| Compound | Symmetry | System | Functional | Ionization potential [eV] |
|---|---|---|---|---|
| Ba1 O2 Sr1(110) surface | P4/mmm, #123 | film 5.4 angstroms in thickness | PBE+D4 | 2.84 |